Crystal, System, Functional, Nuclear quadrupole coupling constant CQ of ⁷³Ge [MHz], Spin-up minus spin-down electron count in the atom's Voronoi cell [electrons]
rutile germania, "technetium-for-germanium substitution (Tc_{Ge}), charge +2, spin 1/2, about D2h symmetry, nucleus: Ge with 6 O at 1.84 to 1.92 Å, 2.96 Å from the atom with the most spin, mean of 2 alike", DD-PBE0 on HSE06 geometries, 11.6, 0.017